## cubic Cu (Fm-3m, No. 225), Mn-C pair (Mn on Cu's site and interstitial C), 1.86 Å pair in a 108-site cell, 4 host atoms common to both first shells, C–Cu coordination number 5
r2SCAN results
excess relaxation volume of the pair over the two separated defects combined: -1.4 Å^3
maximum displacement d_max of the host atoms: 0.14 Å
Bader charge on Mn: 0.76 e
shortest manganese-copper distance: 2.51 Å
offset Δr(Mn) from the lattice site: 0.10 Å
Bader charge on C: -1.03 e

## hexagonal Ru (P63/mmc, No. 194), Ti-Ti pair (Ti on Ru's site), supercell of 96 sites, relaxed pair distance 5.06 Å, unrelaxed 5.06 Å, 1 shared host neighbour
r2SCAN results
excess relaxation volume of the pair over the two separated defects combined: 0.0 Å^3
maximum displacement d_max of the host atoms: 0.03 Å
Bader charge on Ti: 1.43 e
shortest titanium-ruthenium distance: 2.64 Å
offset Δr(Ti) from the lattice site: 0.01 Å

## cubic Ir (Fm-3m, No. 225), C-O pair (interstitial C and O off-centre on a vacant Ir site), 108-site cell, pair separation 1.30 Å, no common host neighbours, C with 4 and O with 8 Ir neighbours
r2SCAN results
excess relaxation volume of the pair over the two separated defects combined: -6.2 Å^3
maximum displacement d_max of the host atoms: 0.07 Å
Bader charge on C: 0.38 e
shortest carbon-iridium distance: 2.13 Å
Bader charge on O: -1.10 e
shortest oxygen-iridium distance: 2.52 Å

## Al (Fm-3m), Ti-F pair (Ti on Al's site and F off-centre on a vacant Al site), 108-site supercell, 3.61 Å apart, on lattice sites 4.88 Å apart, sharing 2 host neighbours, F beside 3 Al
r2SCAN results
excess relaxation volume of the pair over the two separated defects combined: -0.2 Å^3
maximum displacement d_max of the host atoms: 0.15 Å
Bader charge on Ti: 0.91 e
shortest titanium-aluminum distance: 2.79 Å
offset Δr(Ti) from the lattice site: 0.02 Å
Bader charge on F: -1.05 e

## cubic Mo (Im-3m, No. 229), Ti-O pair (Ti on Mo's site and interstitial O), 3.53 Å pair in a 108-site cell, 2 host atoms common to both first shells, O–Mo coordination number 6
r2SCAN results
excess relaxation volume of the pair over the two separated defects combined: 0.0 Å^3
maximum displacement d_max of the host atoms: 0.37 Å
Bader charge on Ti: 1.20 e
shortest titanium-molybdenum distance: 2.73 Å
offset Δr(Ti) from the lattice site: 0.02 Å
Bader charge on O: -1.28 e

## tetragonal CuAl2 (I4/mcm, No. 140), Ti-H pair (Ti on Al's site and interstitial H), θ phase structure, 96-site supercell, 1.83 Å apart, sharing 3 host neighbours, H beside 3 Al
r2SCAN results
excess relaxation volume of the pair over the two separated defects combined: -3.3 Å^3
maximum displacement d_max of the host atoms: 0.30 Å
Bader charge on Ti: 1.20 e
shortest titanium-copper distance: 2.68 Å
offset Δr(Ti) from the lattice site: 0.27 Å
Bader charge on H: -1.11 e

## cubic Co (Fm-3m, No. 225), Mn-Mn pair (Mn on Co's site), 108-site supercell, 4.31 Å apart, on lattice sites 4.30 Å apart, sharing 2 host neighbours, parallel moments
r2SCAN results
excess relaxation volume of the pair over the two separated defects combined: 0.1 Å^3
maximum displacement d_max of the host atoms: 0.05 Å
Bader charge on Mn: 0.49 e
shortest manganese-cobalt distance: 2.51 Å
offset Δr(Mn) from the lattice site: 0.01 Å